Relaxed structures from a DFT study of Li on Al's site next to O on N's site in AlN (P63mc)

They can include metastable forms, forms that only their symmetry keeps from distorting, and reference structures, such as a clean host or a free molecule. Many lattices were held, and may come from another functional. Learned potentials proposed many of the starting structures, and made any amorphous part.

A supercell with the defect (79 Al, 1 Li, 79 N and 1 O atoms, charge -1), relaxed in r2SCAN:
160
Lattice="-12.4285 0 0 6.2142 -5.3817 9.9579 -1.5536 13.4542 0" pbc="T T T"
Al -9.351 1.793 0
Al -3.102 1.791 0
Al -7.763 4.489 0
Al -1.557 4.487 0.002
Al -12.429 7.182 0.001
Al -9.317 7.17 0
Al -3.113 7.17 0.002
Al -10.868 9.844 0.001
Al -7.759 9.864 0
Al -1.566 9.891 0
Li -12.493 12.594 0.033
Al -9.303 12.563 0.003
Al -6.213 12.559 0.004
N -7.777 -0.909 1.884
N -4.667 -0.897 1.903
N -1.561 -0.896 1.907
N -9.316 1.802 1.907
N -6.219 1.789 1.899
N -3.111 1.795 1.904
N -0.005 1.8 1.909
N -10.875 4.488 1.901
N -7.763 4.489 1.901
N -4.663 4.482 1.901
N -1.557 4.489 1.906
N -9.319 7.177 1.898
N -6.211 7.175 1.897
N -3.112 7.17 1.905
N 0.002 7.181 1.901
N -10.869 9.878 1.882
N -7.765 9.865 1.897
N -4.662 9.865 1.901
N -1.558 9.856 1.907
N -10.866 -0.903 2.046
Al -10.875 0.874 2.476
Al -7.781 0.893 2.485
Al -4.663 0.896 2.49
Al -1.548 0.893 2.486
Al -9.321 3.586 2.487
Al -6.217 3.584 2.489
Al -3.107 3.587 2.49
Al 0.001 3.584 2.487
Al -10.874 6.279 2.488
Al -7.765 6.281 2.491
Al -4.663 6.276 2.494
Al -1.553 6.282 2.491
Al -9.321 8.973 2.487
Al -6.211 8.969 2.49
Al -3.105 8.97 2.489
Al -0.002 8.981 2.486
Al -10.9 11.674 2.51
Al -7.772 11.658 2.489
Al -4.658 11.663 2.488
Al -1.534 11.671 2.476
N -9.298 -1.808 4.416
N -6.214 -1.794 4.386
N -3.114 -1.794 4.389
N -0.02 -1.806 4.404
N -7.767 0.892 4.389
N -4.662 0.897 4.392
N -1.555 0.899 4.393
N 1.554 0.92 4.404
N -9.318 3.594 4.388
N -6.212 3.585 4.389
N -3.108 3.589 4.394
N 0 3.596 4.392
N -7.763 6.282 4.388
N -4.663 6.276 4.397
N -1.553 6.282 4.393
N 1.555 6.28 4.387
N -9.321 8.968 4.38
N -6.216 8.966 4.388
N -3.11 8.963 4.391
N 0.005 8.972 4.389
Al 1.551 -0.896 4.931
Al -7.764 -0.901 4.991
Al -4.662 -0.901 4.982
Al -1.556 -0.901 4.978
Al -9.323 1.798 4.978
Al -6.217 1.791 4.98
Al -3.106 1.791 4.978
Al 0.002 1.797 4.977
Al -7.767 4.488 4.981
Al -4.663 4.482 4.981
Al -1.551 4.487 4.979
Al 1.557 4.487 4.98
Al -9.318 7.177 4.981
Al -6.217 7.178 4.997
Al -3.108 7.177 4.98
Al 0.005 7.179 4.979
Al -7.769 9.865 4.982
Al -4.663 9.866 4.98
Al -1.556 9.867 4.978
Al 1.56 9.863 4.991
N -6.22 -3.589 6.867
N -3.102 -3.587 6.867
N 0 -3.596 6.882
N 3.107 -3.594 6.888
N -7.763 -0.895 6.888
N -4.662 -0.9 6.882
N -1.557 -0.896 6.88
N 1.553 -0.899 6.861
N -6.213 1.793 6.881
N -3.108 1.793 6.88
N -0.002 1.797 6.881
N 3.112 1.795 6.88
N -7.764 4.48 6.867
N -4.659 4.485 6.887
N -1.552 4.485 6.88
N 1.558 4.487 6.881
N -9.321 7.18 6.867
N -6.205 7.17 6.898
N -3.108 7.172 6.887
N 0.002 7.174 6.878
Al -4.661 6.278 7.446
Al -6.214 -1.804 7.482
Al -3.108 -1.801 7.477
Al 0.002 -1.794 7.455
Al 3.104 -1.794 7.462
Al -7.768 0.897 7.473
Al -4.662 0.893 7.471
Al -1.552 0.895 7.467
Al 1.556 0.892 7.456
Al -6.223 3.59 7.467
Al -3.103 3.584 7.468
Al 0.007 3.589 7.469
Al 3.114 3.591 7.477
Al -7.772 6.277 7.517
Al -1.547 6.279 7.469
Al 1.564 6.283 7.478
Al -6.216 8.975 7.516
Al -3.115 8.974 7.466
Al 0.001 8.968 7.473
Al 3.114 8.965 7.479
N -4.655 -4.367 9.34
N -7.865 6.214 9.341
O -4.491 6.178 9.296
N -1.564 -4.499 9.366
N 1.548 -4.483 9.373
N 4.656 -4.482 9.374
N -6.228 -1.776 9.377
N -3.091 -1.773 9.373
N -0.001 -1.798 9.364
N 3.103 -1.792 9.368
N -4.66 0.901 9.371
N -1.548 0.903 9.368
N 1.551 0.888 9.363
N 4.661 0.904 9.373
N -6.206 3.601 9.366
N -3.101 3.584 9.368
N 0.004 3.589 9.368
N 3.099 3.564 9.373
N -1.554 6.277 9.369
N 1.533 6.284 9.373
Al -6.191 -3.6 9.956
Al -0.009 -3.591 9.956
Al -4.662 -0.904 9.956
Al 1.551 -0.902 9.955
Al 0.006 1.795 9.954
Al 1.563 4.491 9.955
Al 3.131 7.162 9.955
